Calculated properties

HSE06 predicts that the neutral point defect V_{Te} (next to 1 Ga and 5 In) in Ga1 In2 Se1 Te2 (I4mm) (30-atom cell, from the pure elements) (remark: doubtful: it includes the strain energy of another functional's geometry) has an E_form of 0.88 eV.
PBEsol predicts that a neutral Ge vacancy (next to 2 Ge and 2 Si) in Sn5Ge4Si3 (Cm) (36-atom cell, from the pure elements) has an E_form of -0.06 eV.
HSE06 gives the neutral point defect V_{Nb} in C1 N2 Nb1 Zr2 (I4/mmm) (30-atom cell, from the pure elements) (remark: doubtful: it includes the strain energy of another functional's geometry) an E_form of 3.42 eV.
PET-OMat-S (machine-learned potential) gives the neutral point defect Al_{Ni} in Al3 Ni2 Sc1 (P6_3/mmc) (48-atom cell, from the pure elements) an E_form of 0.76 eV.
LDA gives the neutral point defect Al_{i} in Al5 Ti2 (I4/mmm) (35-atom cell, Ti-rich) (remark: doubtful: it includes the strain energy of another functional's geometry) an E_form of 2.58 eV.
r²SCAN predicts that a neutral Sc-on-Au antisite in ScAu4Zn3 (P4/mmm) (32-atom cell, from the pure elements) has an E_form of -0.16 eV.
PET-OMat-S (machine-learned potential) predicts that a neutral Te-on-Al antisite in CsAlTe3 (P21/c) (40-atom cell, from the pure elements) has an E_form of 2.19 eV.
r²SCAN+D3(BJ)-ATM predicts that a neutral In vacancy (site 2 of 2) in Mg5In4Ga (P4/mmm) (40-atom cell, from the pure elements) (remark: doubtful: it includes the strain energy of another functional's geometry) has an E_form of 1.13 eV.
r²SCAN predicts that the neutral point defect V_{Sr} (site 2 of 2) in Co1 Hf1 O8 Sr4 (Cmmm) (28-atom cell, from the pure elements) (remark: doubtful) has an E_form of 8.46 eV.
HSE06 predicts that a neutral Bi interstitial in Sr4Bi2O (P21/m) (28-atom cell, from the pure elements) has an E_form of 0.74 eV.
PBEsol predicts that the neutral point defect V_{Cu} (site 2 of 4) in Au3 Cu4 In1 Sn8 (P3m1) (48-atom cell, from the pure elements) has an E_form of 0.33 eV.
rev-vdW-DF2 gives a neutral Al-on-Cu antisite in IrCu2Al3 (P4/mmm) (24-atom cell, from the pure elements) (remark: doubtful: it includes the strain energy of another functional's geometry) an E_form of 1.22 eV.
HSE06 gives the neutral point defect S_{Ti} in Cu3 S4 Ti1 (I-42m) (32-atom cell, from the pure elements) (remark: doubtful: it includes the strain energy of another functional's geometry) an E_form of 5.34 eV.
PET-OMAD-S (machine-learned potential) predicts that a neutral Hf vacancy in Hf3VC4 (Pm-3m) (32-atom cell, from the pure elements) has an E_form of 8.34 eV.
PET-OMat-S (machine-learned potential) gives a neutral Y vacancy (14-fold site) in Y6NiSn2 (P-62m) (27-atom cell, from the pure elements) an E_form of 1.70 eV.
PET-MAD-S 1.6 (machine-learned potential) predicts that the neutral point defect V_{Si} in Ge1 Rh2 Si1 Sr1 (I4mm) (25-atom cell, from the pure elements) has an E_form of 2.99 eV.
LDA predicts that the neutral point defect V_{Rh} in Al3 Rh1 Sc2 Si2 Y1 (Amm2) (36-atom cell, from the pure elements) (remark: doubtful: it includes the strain energy of another functional's geometry) has an E_form of 3.65 eV.
PBEsol predicts that a neutral O interstitial in ThP2S6 (P42/m) (36-atom cell, from the pure elements) has an E_form of -2.13 eV.
r²SCAN+D3(BJ) gives the neutral point defect V_{Sb} (site 2 of 5) in Ga1 In5 P1 Sb5 (Cm) (36-atom cell, from the pure elements) (remark: doubtful) an E_form of 2.29 eV.
mBEEF predicts that the neutral point defect V_{Sn} in Ni2 Sb1 Sn1 (P-6m2) (32-atom cell, from the pure elements) (remark: doubtful: it includes the strain energy of another functional's geometry) has an E_form of 2.76 eV.
r²SCAN gives the neutral point defect V_{Pd} in H1 K1 Pd1 (Cmcm) (36-atom cell, from the pure elements) an E_form of 0.43 eV.
PBEsol gives the neutral point defect V_{Zr} in Ag1 S4 Zr2 (I4_1/amd) (28-atom cell, from the pure elements) an E_form of 3.93 eV.
r²SCAN+D3(BJ)-ATM predicts that the neutral point defect V_{Ti} (site 1 of 2) in Hf1 Te10 Ti4 (P-3m1) (45-atom cell, from the pure elements) (remark: doubtful: it includes the strain energy of another functional's geometry) has an E_form of 4.29 eV.
PET-OMAD-S (machine-learned potential) predicts that a neutral Au interstitial in CaPt4Au8 (C2/m) (26-atom cell, from the pure elements) has an E_form of 1.80 eV.
r²SCAN predicts that a neutral N vacancy in AcZn2VN4 (I-42m) (32-atom cell, from the pure elements) has an E_form of 2.57 eV.
r²SCAN predicts that the neutral point defect V_{In} in Al1 Cu2 In1 O4 (C2/m) (32-atom cell, from the pure elements) has an E_form of 5.06 eV.
LDA gives the neutral point defect V_{K} in Au1 K3 Se2 (R-3c) (24-atom cell, from the pure elements) (remark: doubtful: it includes the strain energy of another functional's geometry) an E_form of 3.35 eV.
AM05 predicts that the neutral point defect V_{S} (6-fold site) in La6 S8 Y1 (I4/mmm) (30-atom cell, from the pure elements) (remark: doubtful: it includes the strain energy of another functional's geometry) has an E_form of 4.99 eV.
LDA gives the neutral point defect V_{N} (next to 3 Hf and 3 Ti) in C2 Hf2 N5 Ti5 (P-1) (28-atom cell, from the pure elements) (remark: doubtful: it includes the strain energy of another functional's geometry) an E_form of 3.59 eV.
MACE-MPA-0 (machine-learned potential) predicts that the neutral point defect Rb_{i} in Al1 F5 K1 Rb1 (Pmmm) (32-atom cell, from the pure elements) has an E_form of 0.13 eV.
MACE-MPA-0 (machine-learned potential) gives a neutral Ta-on-Cu antisite in TaAu2Cu (P4/mmm) (32-atom cell, from the pure elements) an E_form of 1.12 eV.
PET-OMat-S (machine-learned potential) gives the neutral point defect Hf_{Ti} in Hf1 N2 Ti1 (P6_3/mmc) (32-atom cell, from the pure elements) an E_form of -0.18 eV.